r2SCANh predicts that PaNb₇B₈O₃₂ (space group No. 121) has a calculated band gap with spin-orbit coupling of 3.98 eV, a density of 5.65 g/cm³ and an energy above competing phases of 26 meV/atom.
r2SCAN+rVV10 gives the (001) surface of BaSrTa2O4N2 (space group Pmma) (remark: the crystal distorts in a learned potential) a semilocal ionisation energy of 4.79 eV and a semilocal electron affinity of 3.78 eV.